Within PBEsol ΔSCF on r2SCAN geometries, the vacancy–vacancy complex (V_O–V_O) in cubic Y2O3 (charge 0, atom: O with 4 Y at 2.27 to 2.30 Å, 2.9 Å from the defect) (remark: such values missed their lab check) is found to have an O 1s core-level shift relative to the perfect crystal of 0.00 eV.